Crystal & Symmetry & System & Method & Remark & Result \\
\hline
bare tetragonal W2N(001), of the β-Mo2N type & - & etch step HF(g) → F (on 1 W) + H (on 1 N) (HF splitting its H-F bond, starting over W and N), 1.46 nm² cell & r2SCAN+rVV10 & not checked against measurements; the surface is metastable, as it has a lower form & reaction energy relative to the separated reactants -1.84 eV \\
clean Ir(111) single-crystal surface & - & ordered monolayer of the amine C12H27N (R-NH2 → RNH2*, R = dodecyl), areal density 4.49 nm⁻², 2-molecule supercell & r2SCAN+rVV10 on rev-vdW-DF2 geometries & not checked against measurements & work function of the unfunctionalized surface 5.64 eV \\
Zn diffusion along the Σ13 (31-40)[0001] symmetric tilt grain boundary in hcp Ru & - & - & PBEsol & the same calculation in r2SCAN missed its lab check & [0001] diffusion activation energy, migration plus any defect formation 3.06 eV; [5$\bar{7}$20] diffusion activation energy, migration plus any defect formation 3.00 eV; change in diffusion activation energy from bulk to boundary (direction of lowest activation energy) -1.98 eV; lowest grain-boundary diffusion activation energy relative to bulk, including the segregation energy -2.81 eV \\
HN(CH$_{3}$)$_{2}$/Pt(111) & - & - & rev-vdW-DF2 & this method missed its lab check & adsorption energy, with more negative values meaning stronger binding -1.51 eV; formation energy taking CH$_{4}$(g), NH$_{3}$(g) and H$_{2}$(g) as reference states 0.39 eV \\
Ge/AlN(10$\bar{1}$0) (single adatom, bare surface) & - & - & rev-vdW-DF2 & the same calculation in r2SCAN+rVV10 missed its lab check on barriers; assumes that the spin changes freely along the path & hopping diffusion barrier E$_{hop}$ along the lowest-barrier direction 0.193 eV; E$_{a}$ for hopping along the second-fastest diffusion direction 1.568 eV \\
hydroxylated wurtzite ZnO(0001), with 5.6 bridging OH per nm² & - & C atom (in C4H12InN2; bonded to 3 H and N; C-N 1.46 Å; one of 2 alike) of the adsorbed product of the step O-H* + In(NMe2)3 → O-In(NMe2)2* + HNMe2, coverage 0.92 per nm² & r2SCAN ΔSCF on r2SCAN+rVV10 geometries & not checked against measurements; the slab has an unscreened polarization field; the product may have lower forms & core-level C 1s binding-energy shift (relative to C bonded to 3 H and N in gaseous In(NMe2)3) -2.19 eV; initial-state part of the C 1s shift (relative to C bonded to 3 H and N in gaseous In(NMe2)3) -0.91 eV; final-state (screening) part of the C 1s shift (relative to C bonded to 3 H and N in gaseous In(NMe2)3) -1.28 eV \\
amorphous In-Zn oxide (In:Zn = 1:3) & - & O atom (bonded to 4 Zn; 2.41 Å from the defect) at interstitial H (charge +1; as a hydroxyl; nearest metals Zn at 2.4 Å, Zn at 2.4 Å, Zn at 2.6 Å, Zn at 2.6 Å and In at 2.6 Å) & LAK on r2SCAN geometries & such values missed their lab check; a learned potential made the glass & oxygen-17 quadrupolar coupling C_Q -1.77 MHz \\
copper dialuminide (CuAl$_{2}$) & I4/mcm & K-for-Cu substitution ($\mathrm{K_{Cu}}$) & PBEsol on r2SCAN geometries & not checked against measurements & dissolution energy of K with elemental bulk K and Cu as reference states 5.37 eV \\